First-principles data

At the transition-state theory on r²SCAN+rVV10 level, the reaction O-H* + Ru(dmpd)2 → O-Ru(dmpd)* + Hdmpd (Ru(dmpd)2 = bis(2,4-dimethylpentadienyl)ruthenium) at a full inhibitor layer of (dimethylamino)trimethylsilane (bound by SiMe3(NMe2) + H* → SiC3H9* + C2H7N; 2.8 per nm²) on a-SiO2 (4.1 OH/nm²) (surface cell area 1.45 nm², p = 10 Pa) (remark: not checked against measurements; from a constrained structure, not a true saddle; one patch of a glass that a learned potential made; the slab has a lower form; with estimated vibrations) shows an Arrhenius E_a of the reaction from the adsorbed state at 250 °C of 3.20 eV, a log10 of the forward prefactor in s⁻¹ at 250 °C, with the adsorbed state as the initial state of 13.5, a decadic logarithm of the rate coefficient in s⁻¹ for reaction out of the adsorbed state at 250 °C of -17.3 and a log10 of the reactive sticking probability at 250 °C of -31.6.

At the transition-state theory on ωB97M-V//r²SCAN+rVV10 level, the reaction Ru(tmm)(CO)3 → Ru(tmm)(CO)2* + CO (Ru(tmm)(CO)3 = tricarbonyl(trimethylenemethane)ruthenium) at a full inhibitor layer of HCOOH (bound by HCOOH + NH2* → CHO2* + NH3; 4.3 per nm²) on NH2/NH-terminated amorphous Si3N4 (4.3 NH2/nm², 4.3 NH/nm²) (surface cell area 1.16 nm², p = 10 Pa) (remark: not checked against measurements; an unconfirmed saddle; its edge-sharing tetrahedra may be unusually reactive; one patch of a glass that a learned potential made; the slab has a lower form; with estimated vibrations) shows an Arrhenius E_a of the reaction from the adsorbed state at 250 °C of 1.62 eV, a decadic logarithm of the rate coefficient in s⁻¹ for reaction out of the adsorbed state at 250 °C of -2.2, a log10 of the rate constant of the reverse reaction in s⁻¹ at 250 °C of 5.4 and a log10 of the reactive sticking probability at 250 °C of -14.4.

At the transition-state theory on optB88-vdW//r²SCAN+rVV10 level, the reaction SiH(NMe2)3 → Si(NMe2)3* + H* (SiH(NMe2)3 = tris(dimethylamino)silane) at a full inhibitor layer of (dimethylamino)trimethylsilane (bound by SiMe3(NMe2) → SiC5H14N* + ½ H2; 1.9 per nm²) on bare ruthenium(0001) (surface cell area 1.57 nm², p = 10 Pa) (remark: not checked against measurements; from a constrained structure, not a true saddle; the inhibitors move aside, over an unknown barrier; the top may be a constrained point on the way into the layer; with estimated vibrations) shows an Arrhenius E_a of the reaction from the adsorbed state at 250 °C of 0.54 eV, a decadic logarithm of the rate coefficient in s⁻¹ for reaction out of the adsorbed state at 250 °C of 6.8, a log10 of the rate constant of the reverse reaction in s⁻¹ at 250 °C of 5.8 and a log10 of the reactive sticking probability at 250 °C of -5.7.

According to transition-state theory on ωB97M-V//r²SCAN+rVV10, the reaction O-H* + Ru(tmm)(CO)3 → O-Ru(CO)3(tmm·H)* (Ru(tmm)(CO)3 = tricarbonyl(trimethylenemethane)ruthenium) at a full inhibitor layer of 3-hexyne (bound by hexyne + H* → C6H11*; 2.5 per nm²) on a-HfO2 (6.7 OH/nm²) (surface cell area 1.19 nm², p = 10 Pa) (remark: not checked against measurements; one patch of a glass that a learned potential made; with estimated vibrations) has an Arrhenius E_a of the reaction from the adsorbed state at 250 °C of 2.66 eV, a decadic logarithm of the rate coefficient in s⁻¹ for reaction out of the adsorbed state at 250 °C of -13.7, a log10 of the rate constant of the reverse reaction in s⁻¹ at 250 °C of -2.2 and a log10 of forward reaction events per site per second at 250 °C, disregarding the reverse reaction of -22.1.